[r2SCAN] monoclinic HfO2, S(O)-Ba(Hf) associate, net charge 0, at the O lattice position having 3 Hf atoms 2.04 to 2.14 Å away: O Bader charge (one atom, 2.5 Å from the defect center) = -1.35 e, O Bader charge (one atom, 2.6 Å from the defect center) = -1.28 e, Hf Bader charge (one atom, 2.7 Å from the defect center) = 2.59 e, O Bader charge averaged over 2 atoms located 2.8 Å from the center of the defect = -1.32 e, Hf Bader charge (one atom, 2.9 Å from the defect center) = 2.52 e, O Bader charge (one atom, 2.9 Å from the defect center) = -1.23 e